DFT results

K2CdSiTe4 in I-42m, No. 121 was studied in WC, where its theoretical Eg equals 0.91 eV.
CdZnAl4O8 in R3m, No. 160 was studied in optPBE-vdW, where its volume per atom equals 10.5 Å3/atom.
CsLi2SbBr6 in R-3, No. 148 was studied in optB88-vdW (remark: without LO-TO splitting), where its highest optical phonon frequency at Γ equals 298 cm^-1.
Hf4TiS6Se4 in P3m1, No. 156 was studied in HSE06+D3(BJ), where its average electron effective mass equals 0.94 m₀.
AlGa3S2Te4 in P1, No. 1 was studied in optB88-vdW (remark: doubtful: it includes the strain energy of another functional's geometry), where its heat of formation equals -0.52 eV/atom.
Within HISS, Ba2LaRuO6 in R-3 (remark: not the ground state) is found to have a lowest optical-branch frequency at the BZ center (negative for an imaginary mode) of 34.62 cm^-1.
Within DFT-r2SCAN, wurtzite beryllium telluride ((11-20) plane strained biaxially by -0.75%) is found to have an εzz (z normal to the (11-20) plane) of 0.357 %.
LuNi4Sn in Cmmm, No. 65 was studied in PET-OMat-S (machine-learned potential) (remark: without LO-TO splitting), where its highest optical phonon frequency at Γ equals 324 cm^-1.
Within DFT-r2SCAN, PdNi2Al in P4/mmm, No. 123 (uniaxially strained by -1% along [001]) is found to have a theoretical Eg of 0.00 eV.
Within DFT (LDA), In2AlAs3 in C2221, No. 20 (in the unit cell of In2AlP3) is found to have a theoretical Eg of 0.82 eV.
Hf3TaAs in Pm-3m, No. 221 was studied in DFT-PBEsol, where its B0 equals 128 GPa.
Zn4Se3Te in Cm, No. 8 was studied in DFT (LDA) (remark: doubtful: it includes the strain energy of another functional's geometry), where its heat of formation equals -0.56 eV/atom.
Zr4CN in Cmmm, No. 65 was studied in DFT-PBEsol, where its average DOS within approximately ±0.2 eV of the Fermi level equals 0.628 states/eV per atom.
Within PET-MAD-S 1.6 (machine-learned potential), InZnF3 in Pm-3m, No. 221 is found to have a heat of formation of -2.26 eV/atom.
PbSi5C6 in P-4m2 was studied in DFT (LDA), where its volume per atom equals 11.2 Å3/atom.
OsGaTl in I4mm, No. 107 was studied in DFT-PBEsol (remark: without LO-TO splitting), where its highest optical phonon frequency at Γ equals 211 cm^-1.